Calculated properties

A Zn atom (bonded to 4 O; 3.82 Å from the defect) at an O vacancy holding one H (charge -1; as H on metal; the missing O was bonded to 2 In and 1 Ga; nearest metals Ga at 1.6 Å, In at 2.1 Å, In at 2.7 Å, Ga at 3.5 Å and Ga at 3.6 Å) in amorphous InGaZnO4 (cooled at 270 K/ps) was studied in r²SCAN (remark: such values missed their lab check; a learned potential made the glass; it may ionize in a larger cell; metals trap two of the electrons, and in HSE06 such forms are almost never as stable as charge +1), where its ⁶⁷Zn C_Q equals 12.9 MHz and its EFG asymmetry parameter η equals 0.51.